[Ga(NH$_{2}$OH)$_{2}$(H$_{2}$O)$_{4}$]3+ (solvent: water), octahedral, singlet, ligand bound by 2 O on N, protonated at amine N ×2; ligand, in any protonation state: hydroxylamine | B3LYP-D4/C-PCM with 12 explicit outer waters | mean bond length from Ga to the ligand's O on N: 1.977 Å | mean bond length ⟨Ga–O$_{w}$⟩: 2.016 Å | total number of HBs donated to the outer solvating waters: 11 | number of hydrogen bonds donated to the solute by outer-shell water molecules: 3